Within strained cells' stresses (r2SCAN), orthorhombic CdP₂ is found to have a longitudinal elastic modulus (AMSET input) of 102 GPa. Within r2SCAN+rVV10, from the Fermi surface, Nd₂BiO₂ [P3̄m1, #164] is found to have an average Drude plasma frequency of 3.70 eV.